Calculated properties

HSE06 hybrid DFT gives the neutral aluminum vacancy (V_Al) (next to 4 P) in GaAl2P2Sb (space group Imm2) (30 atoms per supercell) a computed maximum gap around the Fermi energy of 1.226 eV and a computed gap between the highest occupied and lowest unoccupied levels of 0.000 eV.